Simulation summary

With r²SCAN+rVV10, we obtain for BaSrMnSe₃(101) (space group Pnma, orthorhombic) (outermost layer Mn, subsurface 3 Se, from the bulk band edges) a VBM depth below vacuum of 5.0 eV.
With DFT-HSE06, we obtain for CaReO₄Cl·2H₂O(110) (space group Cmcm, orthorhombic) (outermost layer O, subsurface Cl, from the bulk band edges) a VBM depth below vacuum of 8.5 eV.
Calculations on Mg₂NiO₃(103) (space group Immm, orthorhombic) (outermost layer Mg₂NiO₃, subsurface Mg₂NiO₃, from the bulk band edges) with r²SCAN+U yield a VBM depth below vacuum of 5.0 eV.
Calculations on BaNiO₂(110) (space group Cmcm, orthorhombic) (outermost layer Ba, subsurface O, from the bulk band edges) with r²SCAN+U yield a VBM depth below vacuum of 2.3 eV.
Calculations on Tl₂TiF₆(101̄0) (space group P3̄m1, trigonal) (outermost layer Tl, subsurface F, from the bulk band edges) with DFT-HSE06 yield a VBM depth below vacuum of 7.6 eV.
With DFT-HSE06, we obtain for ordered ZnTe₀.₅Se₀.₅(101̄0) (space group P3m1, trigonal) (outermost layer ZnTe, subsurface ZnSe, from the bulk band edges) a VBM depth below vacuum of 5.6 eV.
As measured, AgCl (Fm-3m) has an ionisation energy of 7.55 eV (UPS). Calculations on rock-salt AgCl(100) (space group Fm3̄m, cubic) (outermost layer AgCl, subsurface AgCl, from the bulk band edges) with DFT-r2SCAN yield a VBM depth below vacuum of 5.7 eV.
Calculations on SrGaH₅(100) (space group Pnma, orthorhombic) (outermost layer 3 H, subsurface Ga, 2 H, Sr, Sr, 2 H, Ga, H, 2 H and 3 H, from the bulk band edges) with DFT-r2SCAN yield a VBM depth below vacuum of 6.1 eV.
With r²SCAN+rVV10, we obtain for the (10-12) surface of CaZn2Sb2 (space group P-3m1) (ending in half a plane of Ca over Zn, from the bulk band edges) a VBM depth below vacuum of 3.4 eV.
Calculations on RbFeP₂O₇(001) (space group P2₁/c, monoclinic) (outermost layer half a layer of O, subsurface half a layer of O and Rb, from the bulk band edges) with r²SCAN+U yield a VBM depth below vacuum of 7.8 eV.
Calculations on TcSbO₂F₈(101̄) (space group P2₁/c, monoclinic) (outermost layer O (out of OF₂), subsurface O, F (out of OF₂), Tc (out of TcF), 2 F, F, 2 F, F (out of TcF), OF (out of OF₂), Sb, O, Sb, 2 F (out of OF₂) and TcF, from the bulk band edges) with r²SCAN+rVV10 yield a VBM depth below vacuum of 9.4 eV.
With DFT-r2SCAN, we obtain for the (112) surface of La5MgRe3O16 (space group P-1) (ending in 2 O over O, from the bulk band edges) a VBM depth below vacuum of 4.1 eV.
With DFT-r2SCAN, we obtain for Pb₂MoO₅(111̄) (space group C2/m, monoclinic) (outermost layer Pb, subsurface O, from the bulk band edges) a VBM depth below vacuum of 5.2 eV.
With r²SCAN+rVV10, we obtain for IrF₅(510) (space group C2/c, monoclinic) (outermost layer F, subsurface half a layer of F, half a layer of F, F, 2 Ir and 4 F, from the bulk band edges) a VBM depth below vacuum of 8.7 eV.
Calculations on ordered SrSe₀.₅S₀.₅(001) (space group P4/mmm, tetragonal) (outermost layer SrS, subsurface SrSe, from the bulk band edges) with DFT-HSE06 yield a VBM depth below vacuum of 4.8 eV.
Calculations on AgHg₂GaS₄(110) (space group I4̄2m, tetragonal) (outermost layer half a layer of Hg, subsurface S, from the bulk band edges) with DFT-HSE06 yield a VBM depth below vacuum of 6.5 eV.
Calculations on CaSc₂TiO₆(112̄0) (space group R3, rhombohedral) (outermost layer O, subsurface O and O, from the bulk band edges) with DFT-r2SCAN yield a VBM depth below vacuum of 6.8 eV.
With DFT-r2SCAN, we obtain for LaC₆N₉(001) (space group Cmcm, orthorhombic) (outermost layer N, subsurface 2 C, from the bulk band edges) a VBM depth below vacuum of 7.3 eV.
With DFT-HSE06, we obtain for Ag₃Ga₂AlSe₆(105) (space group I4̄, tetragonal) (outermost layer Ag, subsurface Se, Ag, AlSe, Se, GaSe, Ag, Se, Ag and AlSe, from the bulk band edges) a VBM depth below vacuum of 6.0 eV.
With DFT-HSE06, we obtain for BaCu₂GeS₄(101̄0) (space group P3₁21, trigonal) (outermost layer S, subsurface Cu, S and BaGe, from the bulk band edges) a VBM depth below vacuum of 5.3 eV.
Experimentally, PbTe (Fm-3m) has an ionisation energy of 4.9 eV (photoemission threshold). With DFT-HSE06, we obtain for B1 PbTe(210) (outermost layer half a layer of PbTe, subsurface PbTe, from the bulk band edges) a VBM depth below vacuum of 4.9 eV.
With DFT-r2SCAN, we obtain for CaMg₃SiN₄(110) (space group I4₁/a, tetragonal) (outermost layer N, subsurface Ca, Ca and N, from the bulk band edges) a VBM depth below vacuum of 4.1 eV.
Calculations on RbMnP₂O₇(100) (space group P2₁/c, monoclinic) (outermost layer O, subsurface PO and 2 O, from the bulk band edges) with r²SCAN+U yield a VBM depth below vacuum of 9.0 eV.
With DFT-HSE06, we obtain for C₄H₁₆I₄N₂O₂Pb(010) (space group P2₁/c, monoclinic) (outermost layer H, subsurface HI, from the bulk band edges) a VBM depth below vacuum of 5.9 eV.